Computed values

Calculations on an O vacancy with 2 H added, near the interface between amorphous SiO2 and the amorphous InGaZnO4 beneath it (model 2) (5.7 Å into the amorphous SiO2 from interface 2) with r²SCAN (remark: one site in one model; shallow levels aren't counted; the passivant doesn't stay bonded at the defect; includes a wider rearrangement of the stack) yield a stable charge with the Fermi level at the VBM of amorphous InGaZnO4 of 4 e and a stable charge with the Fermi level at the CBM of amorphous InGaZnO4 of 0.00 e.